compound, symmetry, case, functional, remark, principal component of A(¹⁴N) with the smallest absolute value [MHz], ¹⁴N HFC principal value Aii (second largest in magnitude) [MHz], largest-magnitude principal value of the ¹⁴N hyperfine tensor [MHz], core-polarization correction to the ¹⁴N Fermi-contact hyperfine coupling [MHz]
beta-N4Si3, P63/m, "O substituting for N, charge -2, spin 1/2, on the N site with 3 Si at a mean 1.74 Å, about C1 symmetry, nucleus: N with 3 Si at 1.73 to 1.78 Å, 1.78 Å from the atom with the most spin", HSE06 hybrid DFT, this charge is never the stable one, 40.0, 40.4, 46.3, -1.05